DFT results

- PbCd2Se3 in #15: HSE12 theoretical E_gap 0.66 eV
- MgZn2Al2 in #139, (1 0 0) slab, 5.8 Å thick film: TM work function 4.14 eV